First-principles data

Q: What does HSE give for Cd4Te3Se in P-43m (-1% biaxial strain in the (111) plane)?
A: The calculated bandgap is 1.05 eV.